Crystal; Symmetry; Case; Functional; Remark; Log10 of Pd's tracer diffusion coefficient (or its upper limit) at 1000 K with 2% of its sites empty, in dynamics under a universal potential [cm²/s]
Ca2Pd2Al; C2/c; element: Pd, temperature: 1000, vacancies: 2; PET-MAD, by classical dynamics; an upper limit; -8.39